Simulation summary

At the WC level, SrPbTi$_{2}$O$_{6}$ [No. 225] (remark: doubtful: it includes the strain energy of another functional's geometry) shows an energy of mixing from SrTiO3 and PbTiO3 in the Pm-3m structure of -0.640 meV/atom.

According to GGA-PBEsol, the ordered In$_{0.25}$Al$_{0.75}$N(11-20) surface [No. 156] (4.8 Å thick film) has an electron affinity of 4.16 eV.

According to GGA-PBEsol, the Sn$_{2}$GeSeTe$_{2}$(11-20) surface [No. 156] (8.7 Å thick film) has a theoretical smallest direct gap of 0.838 eV.

At the r²SCAN level, N$_\text{O}$ (next to 2 Ge and 1 Si) in ordered Ge$_{0.5}$Si$_{0.5}$O$_{2}$ [No. 65] (substitution level 1/16) shows a net spin moment of the cell of 1 μB and a largest spin moment on one atom of 0.612 μB.

According to GGA-PBEsol, LaWB$_{4}$ [No. 65] has a formation energy of -0.49 eV per atom.

According to MACE-MPA-0+D3(BJ) (machine-learned potential), Pb$_{3}$ZrHfTiO$_{9}$ [No. 6] has a volume of 14.0 Å³ per atom.

According to GGA-PBE, the PtNiGe$_{2}$(010) surface [No. 14] (11.9 Å thick film) has a work function of 4.70 eV.

According to PET-OMat-S (machine-learned potential), vanadium on the Ta site in TaWS$_{4}$ [No. 187] (substitution level 1/4) (remark: doubtful: it includes the strain energy of another functional's geometry) has a substitution energy of 0.52 eV.

According to GGA-PBEsol, wurtzite GaAs [P63mc] has a formation energy of -0.30 eV per atom. When GaAs (F-43m) is measured, the formation enthalpy is -17 kcal/mol (298 K).

At the GGA-PBE level, the ZrGeO$_{4}$(100) surface [No. 119] (3.9 Å thick film) shows an electron affinity of 4.51 eV.

At the GGA-PBEsol level, the orthorhombic NiGe(100) surface [No. 62] (7.9 Å thick film) shows a mean distance to the nearest neighbour of 2.349 Å, a distance between the film's outermost nuclei of 7.154 Å and a shortest distance between two atoms of 2.314 Å.

At the GGA-PBEsol level, vanadium on the Cr site in CrWCN [No. 25] (doped with 25% vanadium) shows a density of states within about 0.4 eV of the Fermi level of 0.350 states/eV per atom.

According to r²SCAN, Al$_{6}$As$_{2}$PSb$_{3}$ [No. 8] has a highest zone-centre vibration of the computed cell of 399.9 cm⁻¹ and an energy of mixing from Al2AsSb and Al2PSb in the R3m structure of -0.397 meV/atom.

According to r2SCAN+D3(BJ), PbCdTe$_{2}$ [No. 160] has a lattice constant a of 4.544 Å and a lattice constant c of 25.69 Å.

According to HSE06@PBE, the ordered Mg$_{0.5}$Zn$_{0.5}$O(100) surface [No. 31] (8.2 Å thick film) has an electron affinity of 3.28 eV.

At the GGA-PBEsol level, V$_\text{Mg}^{×}$ (site 3 of 3) in Mg$_{3}$As$_{2}$ [No. 137] (simulation box of 40 atoms) shows a mean outward shift of the defect site's first shell of neighbours of 0.024 Å and a largest shift of a host atom of 0.234 Å.

At the GGA-PBE level, ordered Sc$_{0.5}$Al$_{0.5}$N [No. 123] shows a volume of 10.2 Å³ per atom.

According to r²SCAN, Al$_\text{Si}$ in orthorhombic PtSi [No. 62] (doped with 6.25% aluminum) has a density of states within about 0.4 eV of the Fermi level of 0.219 states/eV per atom.

According to GFN1-xTB (tight binding), Al3Ga2P5 [I-4m2] has a highest zone-centre vibration of the computed cell of 415.8 cm⁻¹.

According to r²SCAN, Ga$_{4}$PAs$_{2}$Sb [No. 111] has a theoretical band gap of 0.54 eV.

At the r²SCAN level, B$_\text{i}^{×}$ in ScZnSi [No. 187] (36-atom supercell, referenced to the pure elements) (remark: doubtful) shows a formation energy of 1.39 eV.

At the GGA-PBE level, the ordered Sn$_{0.4}$Ge$_{0.6}$(100) surface [No. 12] (H-terminated 12.5 Å slab) shows an electron affinity of 4.29 eV.

According to GGA-PBE, a freestanding sheet of Janus PtSSe (3 monolayers) (remark: doubtful) has a work function of 5.62 eV.

According to HSE, the MgGeN$_{2}$(11-20) surface [No. 156] (9.7 Å thick film) has an ionization potential of 5.65 eV.

At the GGA-PBEsol level, Al$_\text{Zn}$ (site 2 of 2) in MgCd$_{3}$Zn$_{2}$S$_{6}$ [No. 156] (substitution level 1/6) (remark: doubtful) shows a net spin moment of the cell of 0.000 μB and a largest spin moment on one atom of 0.000 μB.

At the LDA level, Na$_{4}$Ag$_{2}$SbAs [No. 38] (remark: doubtful) shows a hole mass (harmonic mean over directions) of 0.309 m_e and a highest zone-centre vibration of the computed cell of 250.6 cm⁻¹.

According to r²SCAN, Li$_\text{i}^{×}$ in CuAlTi$_{2}$O$_{6}$ [No. 146] (simulation box of 40 atoms) has a net spin moment of the cell of 1 μB and a largest spin moment on one atom of 0.425 μB.

According to GGA-PBE, the (001) surface of AgReO4 [I41/a] (8.7 Å film) has a theoretical band gap of 2.44 eV.

According to GGA-PBE, Hf3ZrCN3 [Amm2] has a density of 11.76 g/cm³, a mean distance to the nearest neighbour of 2.269 Å, a lattice constant a of 3.237 Å, a lattice constant b of 6.483 Å, a lattice constant c of 9.160 Å and a mean distance from Hf to its 6 nearest neighbours of 2.282 Å.

According to GGA-PBEsol, ordered Zr$_{0.5}$Ti$_{0.5}$Si [No. 11] has a density of states within about 0.2 eV of the Fermi level of 0.307 states/eV per atom.

According to HSE06@PBE, the (11-20) surface of InGaN2 [P3m1] (6.7 Å film) has an ionization potential of 6.17 eV.

At the GGA-PBEsol level, the Ni$_{3}$Te$_{2}$(010) surface [No. 11] (3.7 Å thick film) shows a density of states within about 0.2 eV of the Fermi level of 0.838 states/eV per atom.